crystal	space group	case	functional	remark	result
MeCp adsorbed on Ru(0001)	-	-	rev-vdW-DF2	-	net Bader charge of the adsorbate -0.34 e; adsorbate-induced work function change, one adsorbate per 1.02 nm² -0.94 eV; highest unscaled harmonic adsorbate frequency ω_max 3095 1/cm
nitrogen substituting for oxygen in amorphous indium gallium zinc oxide (In:Ga:Zn = 1:2:1)	-	at an O site originally bonded to Zn at 1.99 Å, In at 2.16 Å, Ga at 2.18 Å, In at 2.23 Å	DD-PBE0	a learned potential made the glass; not checked against measurements, and a related check on crystals missed; a single hole may be bound too weakly; one site in one model	effective two-electron correlation energy (U_eff) 1.54 eV
elementary step CHOH* + * → COH* + H* on Mo(110)	-	-	harmonic transition-state theory on RPBE//rev-vdW-DF2	-	log₁₀ of the forward rate constant kf (s⁻¹) at 200 °C 13.0; log₁₀ of the forward rate constant kf (s⁻¹) at 300 °C 13.1; log₁₀ of the forward rate constant kf (s⁻¹) at 400 °C 13.1; log₁₀(k_−1/s⁻¹), reverse step, per site with θ = 1 for each reacting adsorbate, T = 300 °C 4.1
the reaction Al(CH3CH(CH2)CH3)3* + RhF6* → Al(CH3CH(CH2)CH3)3F* + RhF5* on Al/Rh-terminated RhAl(110)	-	-	rev-vdW-DF2	this method puts whole depositions too far uphill	reaction energy for separately adsorbed reactants and products -3.89 eV
HBr on the bare palladium (111) surface	-	coverage 0.95 per nm², reacted: split into Br (on Pd) and H (on Pd), 1 Br-H bond opened	r²SCAN+rVV10	-	shortest bond length between an Br atom of the adsorbate and an Pd atom of the surface 2.54 Å; shortest bond length between an H atom of the adsorbate and an Pd atom of the surface 1.78 Å
aqueous cleavage of the Si-O bond of Si(OSiH3)2(CH3)-OSiH3 (a cluster model of a low-k organosilicate) by H2O2 (keeping its O-O bond)	-	3 further explicit waters, etchant at 1 mol/L, associative path	r²SCAN-D4/SMD//B3LYP-D4	this method missed its lab check; the change with temperature is unreliable	lg(k/s⁻¹) per bond from Eyring theory at 80 °C and c(etchant) = 1 mol/L -3.3
gas-phase dissociative ionization e⁻ + Al(allyl)Me2 → Al(allyl)Me + CH3⁺ + 2 e⁻	-	-	PBE0-D3(BJ)//ωB97X-D3(BJ)	not checked against measurements	0 K thermochemical limit for the reaction 13.20 eV
gas-phase addition of BH₃ to OsO₄ to form OsH(O)₃(BH₂O)	-	-	ωB97X-D3(BJ)	-	interatomic distance of the former B–H bond in the product 2.46 Å; Mayer bond order (MBO) of the cleaved B–H bond in the product 0.02; new Os–H bond length in the product 1.63 Å; Os-H Mayer BO (bond formed, product) 0.87; new B–O bond length in the product 1.34 Å; B-O Mayer BO (bond formed, product) 1.26
polar orthorhombic (Pca21) ZrO2 with Sc on 6.25% of the cation sites and compensating vacancies on 1.56% of the O sites	-	stress-free, one quasi-random Zr30Sc2O63 cell	DFT-PBEsol	not checked against measurements	a-axis lattice constant 5.246 Å; unit-cell parameter b 5.050 Å; c 5.081 Å
wurtzite AlN co-doped with Mg (4.17% of cation sites) and Hf (4.17% of cation sites)	-	stress-free, one quasi-random Al44Mg2Hf2N48 cell, single domain	DFT-HSE06	the same calculation in r2SCAN+rVV10 missed its lab check	piezoelectric coefficient d33 7.0 pm/V; piezoelectric coefficient d31 -2.8 pm/V; piezoelectric coefficient d15 -2.7 pm/V; substrate-clamped piezoelectric response d33,f along c 5.12 pm/V
clean α-Al₂O₃(0001)	-	surface Al atom (bonded to 3 O, and to I of the adsorbate; 0.3 Å above the adsorbate-free surface's top heavy atom) beside intact adsorbed SiH2I2, coverage 0.73 per nm²	r²SCAN ΔSCF on r²SCAN+rVV10 geometries	its lab check passed, but had no case like this; at best metastable, as a reacted form is lower	Al 2p3/2 binding energy shift relative to the substrate peak 0.14 eV; initial-state component of the Al 2p3/2 binding energy shift with respect to the substrate line 0.03 eV; final-state component of the Al 2p3/2 CLS (referenced to the substrate line) 0.11 eV
gaseous CuH(vtms)⁺	-	doublet, rearranged, cation of: hydrido(vinyltrimethylsilane)copper	ωB97X-D3(BJ)	-	smallest Cu–C separation 1.990 Å
gas-phase reaction Hf(MeCp)2(CH3)2 + SiH3OH → Hf(OSiH3)(MeCp)(CH3)2 + MeCpH	-	second reactant: a molecular model of a lone silanol, in its smallest model; surface modeled: silica; MeCpH: 1-methylcyclopentadiene	r²SCAN-D4//ωB97X-D3(BJ)	not checked against measurements; part of the path wasn't followed, so the barrier may be higher	activation enthalpy at 298 K relative to the separated reactants on the singlet surface 43.6 kJ/mol
amorphous InGaZnO4	-	O atom (neighbours Ga at 1.89 Å (which has 4 O), Zn at 2.01 Å (4 O), Zn at 2.11 Å (4 O), In at 2.17 Å (5 O); 2.4 Å from the defect) at an O vacancy holding one H (charge +1; as H on metal; the missing O was bonded to 2 In and 1 Zn; nearest metals In at 2.1 Å, In at 2.1 Å, Zn at 2.3 Å, Ga at 2.9 Å and Zn at 3.1 Å)	LAK ΔSCF on r²SCAN geometries	not checked against measurements; a learned potential made the glass; the structure isn't a minimum in HSE06; without the cell's charged background, about 0.2 eV higher per unit of positive charge	O 1s XPS binding energy shift vs. the mean over O atoms in the defect-free film 0.65 eV
SiO₂-covered Si(001)	-	Si atom (bonded to 4 O at 1.57 to 1.77 Å; 2.5 Å from the defect's centre; 5.3 Å into the amorphous SiO2 from the interface) at a Si dangling bond (backed by three O) (charge +1; 3.4 Å into the amorphous SiO2 from the interface) in a stack	DFT-HSE06	one small model of the interface	net charge on Si from ground-state IAO population analysis 1.85 e
gaseous Pt(CH3CH(CH3)O)(MeCp)(CH3)2	-	-	ωB97X-D3(BJ)	-	dipole moment 3.91 D
reaction [Co(C₂H₃N₃)(H₂O)₅]³⁺ ⇌ [Co(C₂H₃N₃)(OH)(H₂O)₄]²⁺ + H⁺ in aqueous solution	-	ligand, in any protonation state: 1,2,4-triazole	DLPNO-CCSD(T)/CBS//B3LYP-D4 plus ωB97M-V/SMD solvation with no outer waters and a literature proton hydration energy	the same calculation in ωB97M-V/SMD missed its lab check; the method's mean absolute error on like measurements is 4.4 log units	pK_a at 25 °C -6.4
clean (110) surface of molybdenum in comparison with amorphous SiO₂ bearing 4.1 OH per square nanometer	-	initial uptake of MoCl5 after the inhibitor ethanol (100 Pa; a full layer wherever it stays), precursor at 10 Pa	transition-state theory on r²SCAN+rVV10 (no better than guessing on published processes)	this method missed its lab check on sticking probabilities; first steps on ideal surfaces, not a film's selectivity; one patch of a glass that a learned potential made; the slab has a lower form; this approach missed its lab check on selectivity; uptake on Mo(110) is rough	log10 of the ratio of the uptake rate on Mo(110) to that on SiO₂ at 250 °C 1.0
gas-phase ligand exchange Ru(CH3)Cp(CO)2 + AlH3 → RuH(CH3)(CO)2 + AlH2Cp	-	-	r²SCAN-D4//ωB97X-D3(BJ)	not checked against measurements	enthalpy of the singlet transition state for step 2 of 2 relative to the separated reactants at 298 K -22.9 kJ/mol
alpha-quartz SiO2	P3221	P on Si's site, charge 0, spin 1/2, about C2 symmetry, nucleus: Si with 4 O at 1.61 Å, 4.63 Å from the atom with the most spin	PBEsol on HSE06 geometries	this charge is never the stable one	spin-up minus spin-down electron count in the atom's Voronoi cell 0.000 electrons
MgO	-	Hᵢ–Hᵢ complex, charge 0, atom: O with 1 H at 1.11 Å and 3 Mg at 1.92 to 1.93 Å, 1.1 Å from the defect	DFT-r2SCAN	-	ground-state q_Bader(O) -1.51 e; shift in the QTAIM atomic charge of O from its value in the defect-free crystal 0.16 e
polar orthorhombic ZrO₂	-	Cu_Zr defect	DFT-HSE06	the carriers may be the host's own; a charge may not be stable; this method missed its lab check	highest thermodynamically stable charge state 4 e
gaseous W(CO)3(N2)	-	name: tricarbonyl(dinitrogen)tungsten	ωB97M-V without VV10//ωB97X-D3(BJ)	not checked against measurements	orientationally averaged static electronic polarizability 17.1 Å^3
isolated slab with 6 metal-atom layers built from bulk ferroelectric Pca21 Hf₀.₅Zr₀.₅O₂ in the (001) orientation	-	polar axis c, Hf and Zr in alternate planes, 1×2 cell, with 2 × (OH⁻ added on the positive face and H⁺ added on the negative face), doped with 2 Y for Hf and 1 O vacancy per 53 Å² cell, dopants in the outermost cation layer at the polarization's negative face	r²SCAN+rVV10	not checked against measurements; sensitive to the arrangement of H; the k-mesh can miss a band edge	ionization energy at the positive polar face 6.74 eV; ionization energy (IE) at the face with negative polarization charge 6.55 eV; depth of the conduction band minimum below the vacuum level of the positive polar face 2.65 eV; Eea (negatively polarised face) 2.46 eV; calculated electronic band gap (counting any surface states) 4.10 eV